[DFT-HSE06] ScCrIr6 [P4/mmm, tetragonal], on the lattice of TiCrIr6: density of states within about 0.2 eV of the Fermi energy = 0.388 states/eV per atom
[DFT-r2SCAN] MnFeNi4Ga2 [P4/mmm, tetragonal], +3% uniaxial strain along [001], other dimensions held: density of states within about 0.2 eV of the Fermi energy = 0.347 states/eV per atom, spin polarisation in the vicinity of the Fermi level = 2.97 %, highest spin moment of any atom = 3.787 μ_B, applied uniaxial stress (σ > 0 for tension) = 5.887 GPa
[DFT-r2SCAN] NbCu2CoAl2 [Pmma, orthorhombic]: theoretical density = 7.061 g/cc, mean NN distance = 2.488 Å, unit-cell edge length a = 4.230 Å, lattice parameter b = 2.824 Å, unit-cell edge length c = 13.10 Å, mean distance d_avg of the 14 nearest atoms from the Cu site = 2.798 Å
[vdW-DF-cx] Tl2SnF2Cl4 [C2/m, monoclinic]: directionally averaged hole effective mass (harmonic mean) = 0.765 m0
[SevenNet-l3i5 (machine-learned potential)] Ti5In2Sn [I4/mmm, tetragonal]: lowest zone-centre optic mode frequency (negative when imaginary) = 82.19 cm^-1
[DFT-r2SCAN] NiAu2InBi [P3m1, trigonal]: theoretical density = 11.38 g/cc, mean NN distance = 2.612 Å, unit-cell edge length a = 4.456 Å, unit-cell edge length c = 13.18 Å, d_avg (Ni site to first-shell neighbours) = 2.746 Å
[PBEsol+SOC] Mn6ZnGe [P-6m2, hexagonal]: density of states within about 0.2 eV of the Fermi energy = 1.133 states/eV per atom, highest spin moment of any atom = 3.133 μ_B, largest orbital moment magnitude on any atom = 0.008 μ_B
[PET-OMat-S (machine-learned potential)] KAgCl3 [R-3c, rhombohedral], started as R3c: mean atomic volume = 26.5 Å³/atom
[PET-OMAD-S (machine-learned potential)] Mg2Al [C2/c, monoclinic]: mean atomic volume = 20.0 Å³/atom
[DFT-PBEsol] SiCoGe [Pnma]: density of states within about 0.4 eV of the Fermi energy = 0.586 states/eV per atom
[DFT (LDA)] CaCuO2 [P4/mmm]: density of states within about 0.2 eV of the Fermi energy = 0.175 states/eV per atom, average vF = 6.680 10⁵ m/s
[DFT-r2SCAN] Cd2Sn2HgTe5 [P-1, triclinic], P-1 order with 44% unlike pairs: density of states within about 0.4 eV of the Fermi energy = 0.250 states/eV per atom, energy relative to the C2/m ordering = -0.664 meV/atom
[PBEsol+DMFT] PdNi5B2 [Immm, orthorhombic]: highest long-lived on-site d-electron moment in the paramagnetic (PM) phase = 0.153 μ_B, max. instantaneous d moment = 1.041 μ_B, quasiparticle mass renormalization = 1.391
[DFT-r2SCAN] AlGaWO6 [P-31c, trigonal] (remark: doubtful): electron effective mass = 1.83 m0
[DFT-r2SCAN] SrCu2GeO4 [I-42m]: calculated electronic band gap = 0.00 eV
[DFT-PBEsol] Ba2Ni3O8 [C2/m, monoclinic]: formation enthalpy = -1.44 eV per atom